Computed values

wurtzite Al<sub>0.67</sub>Sc<sub>0.33</sub>N doped with 8.33% Y on the cation sites, unstressed single-domain crystal, disorder represented by a single Al<sub>28</sub>Sc<sub>16</sub>Y<sub>4</sub>N<sub>48</sub> quasirandom cell by r2SCAN+rVV10 (remark: not checked against measurements) => piezoelectric stress constant e33 2.60 C/m2, piezoelectric stress constant e31 -0.74 C/m2, piezoelectric stress constant e15 -0.28 C/m2, effective e<sub>31</sub> of a clamped film -2.51 C/m2
polar o-phase of ZrO<sub>2</sub> (Pca2₁), (011) film, -2% biaxial strain, single domain, axis 1 = long axis, axis 3 ∥ P (fluorite reference) by DFT (r2SCAN) (remark: not checked against measurements) => piezoelectric stress constant e33 -1.56 C/m2, piezoelectric stress constant e31 -1.15 C/m2, piezoelectric stress constant e32 -1.67 C/m2, piezoelectric stress constant e15 -0.09 C/m2, piezoelectric stress constant e24 0.88 C/m2
Mg and Zr co-doped wurtzite GaN (8.33% and 8.33% of cation sites, respectively), (0001) film, +2% epitaxial strain, one Ga<sub>40</sub>Mg<sub>4</sub>Zr<sub>4</sub>N<sub>48</sub> SQS supercell, single-domain state by DFT-LDA (remark: not checked against measurements) => piezoelectric stress constant e33 1.65 C/m2, piezoelectric stress constant e31 -0.36 C/m2, piezoelectric stress constant e15 -0.22 C/m2, effective e<sub>31</sub> of a clamped film -0.94 C/m2
wurtzite GaN doped with 8.33% Gd on the cation sites, (0001) film, -3% epitaxial strain, one Ga<sub>44</sub>Gd<sub>4</sub>N<sub>48</sub> SQS supercell, single-domain state by DFT (r2SCAN) (remark: not checked against measurements) => piezoelectric stress constant e33 0.46 C/m2, piezoelectric stress constant e31 -0.68 C/m2, piezoelectric stress constant e15 -0.48 C/m2, effective e<sub>31</sub> of a clamped film -0.82 C/m2
wurtzite GaN with La on 4.17% of the cation sites, stress-free, one quasi-random Ga46La2N48 cell, single domain by DFT-LDA (remark: not checked against measurements) => piezoelectric stress constant e33 0.89 C/m2, piezoelectric stress constant e31 -0.49 C/m2, piezoelectric stress constant e15 -0.39 C/m2, effective e<sub>31</sub> of a clamped film -0.75 C/m2
wurtzite AlN:Ca (6.25% of cation sites) with compensating N vacancies (2.08% of N sites), unstressed single-domain crystal, disorder represented by a single Al<sub>45</sub>Ca<sub>3</sub>N<sub>47</sub> quasirandom cell by DFT (PBEsol) (remark: not checked against measurements) => piezoelectric stress constant e33 2.40 C/m2, piezoelectric stress constant e31 -0.32 C/m2, piezoelectric stress constant e15 -0.36 C/m2, effective e<sub>31</sub> of a clamped film -1.13 C/m2
Ca and Si co-doped wurtzite GaN (8.33% and 8.33% of cation sites, respectively), (0001) film, +2% epitaxial strain, one Ga<sub>40</sub>Ca<sub>4</sub>Si<sub>4</sub>N<sub>48</sub> SQS supercell, single-domain state by r2SCAN+rVV10 (remark: not checked against measurements) => piezoelectric stress constant e33 1.12 C/m2, piezoelectric stress constant e31 -0.23 C/m2, piezoelectric stress constant e15 -0.21 C/m2, effective e<sub>31</sub> of a clamped film -0.59 C/m2
Be and Ti co-doped wurtzite AlN (8.33% and 8.33% of cation sites, respectively), unstressed single-domain crystal, disorder represented by a single Al<sub>40</sub>Be<sub>4</sub>Ti<sub>4</sub>N<sub>48</sub> quasirandom cell by DFT (r2SCAN) (remark: not checked against measurements) => piezoelectric stress constant e33 1.69 C/m2, piezoelectric stress constant e31 -0.49 C/m2, piezoelectric stress constant e15 -0.19 C/m2, effective e<sub>31</sub> of a clamped film -1.08 C/m2
wurtzite AlN doped with 33.3% Lu on the cation sites, (0001) film, -1% epitaxial strain, one Al<sub>32</sub>Lu<sub>16</sub>N<sub>48</sub> SQS supercell, single-domain state by r2SCAN+rVV10 (remark: not checked against measurements) => piezoelectric stress constant e33 1.88 C/m2, piezoelectric stress constant e31 -0.74 C/m2, piezoelectric stress constant e15 -0.39 C/m2, effective e<sub>31</sub> of a clamped film -1.73 C/m2
wurtzite AlN with Y on 4.17% of the cation sites, stress-free, one quasi-random Al46Y2N48 cell, single domain by r2SCAN+rVV10 (remark: not checked against measurements) => piezoelectric stress constant e33 1.59 C/m2, piezoelectric stress constant e31 -0.63 C/m2, piezoelectric stress constant e15 -0.35 C/m2, effective e<sub>31</sub> of a clamped film -1.13 C/m2
Ce-doped polar orthorhombic Hf<sub>0.5</sub>Zr<sub>0.5</sub>O<sub>2</sub> (Pca2₁) with Ce on 3.12% of cation sites, σ = 0, Zr<sub>16</sub>Hf<sub>15</sub>CeO<sub>64</sub> SQS (one configuration), monodomain, direction 1 = longest axis, direction 3 = +P defined from the fluorite structure by DFT-LDA (remark: not checked against measurements) => piezoelectric stress constant e33 -1.69 C/m2, piezoelectric stress constant e31 -1.21 C/m2, piezoelectric stress constant e32 -1.54 C/m2, piezoelectric stress constant e15 -0.15 C/m2, piezoelectric stress constant e24 0.75 C/m2
Sr and Hf co-doped wurtzite AlN (8.33% and 8.33% of cation sites, respectively), unstressed single-domain crystal, disorder represented by a single Al<sub>40</sub>Sr<sub>4</sub>Hf<sub>4</sub>N<sub>48</sub> quasirandom cell by hybrid DFT (HSE06) (remark: not checked against measurements) => piezoelectric stress constant e33 1.49 C/m2, piezoelectric stress constant e31 -0.58 C/m2, piezoelectric stress constant e15 -0.37 C/m2, effective e<sub>31</sub> of a clamped film -1.15 C/m2